{"formula": "MgCa₃O₁₂", "sg": "C2, #5", "xc": "HSE06", "calculated smallest direct gap [eV]": 4.737, "median energy of the optical transitions [eV]": 12.40}
{"formula": "TaNaI₆", "sg": "C2/m, #12", "case": "+1% (010) biaxial strain", "xc": "r2SCANh", "calculated smallest direct gap [eV]": 1.869}
{"formula": "Zn₃Mg₃Se₄Te₂", "sg": "P3m1, #156", "xc": "TM", "calculated smallest direct gap [eV]": 1.211}
{"formula": "CuSbF6", "sg": "Fm-3m", "xc": "HSE06", "remark": "doubtful", "calculated smallest direct gap [eV]": 0.332}
{"formula": "C₁₄H₁₆Cl₂N₂O₆", "sg": "P1̄, #2", "case": "+1.2% (100) biaxial strain", "xc": "DD-r2SCANH", "calculated smallest direct gap [eV]": 4.168}
{"formula": "Kr", "sg": "P6₃/mmc, #194", "case": "under an applied pressure of 8 GPa", "experiment": "Kr (solid, Fm-3m) at ambient pressure: band gap 11.7 eV (from Wannier series limit, n=2 and 3 lines, optical exciton series)", "xc": "LDA", "calculated smallest direct gap [eV]": 7.214}
{"formula": "MgHg₃CdTe₅", "sg": "R3m, #160", "case": "under an applied pressure of 4.5 GPa", "xc": "HSE06", "calculated smallest direct gap [eV]": 0.802}
{"formula": "Rb2ScSbS4", "sg": "P2/m", "xc": "LDA", "calculated smallest direct gap [eV]": 1.496}
{"formula": "C₁₀H₆Tl₂F₄N₄", "sg": "C2/m, #12", "case": "under an applied pressure of 2 GPa", "xc": "HSE06+D3(BJ)", "calculated smallest direct gap [eV]": 2.993}
{"formula": "KTlI2", "sg": "R-3m", "case": "at 6 GPa", "xc": "WC", "calculated smallest direct gap [eV]": 2.688}
{"formula": "Al₂MgGeO₆", "sg": "P3̄m1, #164", "xc": "GW (G0W0 from HSE06)", "calculated smallest direct gap [eV]": 3.319}
{"formula": "stibnite (Sb₂S₃)", "experiment": "smallest direct gap 1.72 eV (single crystal, optical absorption)", "xc": "CAM-B3LYP", "calculated smallest direct gap [eV]": 4.227, "median energy of the optical transitions [eV]": 6.311}
{"formula": "Ba3MgTa2O9", "sg": "P-3m1", "xc": "r2SCANh", "calculated smallest direct gap [eV]": 4.901}
{"formula": "AlIn₄P₄As", "sg": "R3m, #160", "case": "+1% (112̄0) biaxial strain", "xc": "HSE06", "calculated smallest direct gap [eV]": 1.181, "energy relative to the unstrained cell [meV/atom]": 2.181, "mean in-plane stress, positive in tension [GPa]": 1.399}
{"formula": "Al₆InSb₇", "sg": "R3, #146", "xc": "HSEsol", "calculated smallest direct gap [eV]": 1.900, "hole mass (harmonic mean over directions) [m_e]": 0.181}
{"formula": "lithium niobate-type ZnGeO₃", "case": "-2.4% (112̄0) biaxial strain", "xc": "TASK", "calculated smallest direct gap [eV]": 3.409}
{"formula": "SnBrI", "sg": "Pnma, #62", "case": "+1.5% equibiaxial strain in (001), other strain components zero", "xc": "HSE06", "calculated smallest direct gap [eV]": 3.074}
{"formula": "AgC₄N₃", "sg": "Ima2, #46", "xc": "HSE06+D3(BJ)", "calculated smallest direct gap [eV]": 4.753}
{"formula": "ReLaNa₂N₄", "sg": "I4̄, #82", "xc": "optB86b-vdW", "calculated smallest direct gap [eV]": 1.990}
{"formula": "TiS₂", "sg": "C2/m, #12", "xc": "rSCAN", "calculated smallest direct gap [eV]": 0.726}
{"formula": "CSe₂", "sg": "P4₂/mnm, #136", "case": "under an applied pressure of 3 GPa", "xc": "DD-RSH-CAM", "calculated smallest direct gap [eV]": 2.843}
{"formula": "VYSe₄", "sg": "I4₁/a, #88", "xc": "HSE06", "calculated smallest direct gap [eV]": 0.939, "hole mass (harmonic mean over directions) [m_e]": 1.234}
{"formula": "Ge₄SiC₃", "sg": "P6̄m2, #187", "xc": "r2SCAN+rVV10", "calculated smallest direct gap [eV]": 0.556}
{"formula": "rhombohedral S", "sg": "R-3", "xc": "GW (G0W0 from r2SCAN)", "calculated smallest direct gap [eV]": 4.244}
{"formula": "CFN", "sg": "Pmmn, #59", "case": "under an applied pressure of 1.5 GPa", "xc": "TASK", "calculated smallest direct gap [eV]": 7.520}
{"formula": "ScB₄As₅", "sg": "I4̄, #82", "xc": "HSE06", "calculated smallest direct gap [eV]": 2.361, "hole mass (harmonic mean over directions) [m_e]": 0.500}
{"formula": "ScAuTe₂", "sg": "I4̄2d, #122", "xc": "HSE06", "calculated smallest direct gap [eV]": 2.066}
{"formula": "Mg₄BeSe₅", "sg": "I4̄, #82", "xc": "HSE06", "calculated smallest direct gap [eV]": 3.760, "hole mass (harmonic mean over directions) [m_e]": 0.493}
{"formula": "kyanite (Al₂SiO₅)", "sg": "P1̄, #2", "experiment": "band gap 9.4 eV (kyanite, 300 K, normal-incidence specular reflectance)", "xc": "GW (G0W0 from HSE06)", "calculated smallest direct gap [eV]": 9.318}
{"formula": "NbYPb₂O₆", "sg": "C2/m, #12", "case": "with the lattice vectors of Pb₂LaNbO₆", "xc": "HSE06", "calculated smallest direct gap [eV]": 3.775, "median energy of the optical transitions [eV]": 7.577}
{"formula": "PtHfS₄", "sg": "P1, #1", "case": "under an applied pressure of 6 GPa", "xc": "HSE06+D3(BJ)", "calculated smallest direct gap [eV]": 1.213}
{"formula": "PbCa₄O₅", "sg": "I4, #79", "xc": "HSE06", "calculated smallest direct gap [eV]": 3.494}